DFT results

We ran PBEsol on S diffusion along the coincidence interface of Ir(111) with bcc Ta(110) (coincidence lattice with 6:5 surface cells, θ = 19.5°, ε(Ta) = 0.8%, -1.3%) (remark: the same calculation in r2SCAN missed its lab check; an idealized interface) and found that its energy of substitutional S above the most favourable S configuration there is 0.19 eV.
We ran PBEsol ΔSCF on r2SCAN+rVV10 geometries on a surface Ga atom (bonded to 5 O, and to O of the adsorbate; 1.8 Å below the adsorbate-free surface's top heavy atom) beside intact adsorbed HCOOH on β-phase Ga<sub>2</sub>O<sub>3</sub> (010) facet with a hydroxyl layer of 5.8 terminally bound and 5.8 bridge-bonded OH per nm² (coverage 0.73 × 10¹⁴ cm⁻²) (remark: its lab check passed, but had no case like this; partly dissociated, with a bond stretched by over 18%; at best metastable, as a reacted form is lower) and found that its Ga 2p3/2 chemical shift referenced to the substrate's own Ga 2p3/2 line is 0.20 eV.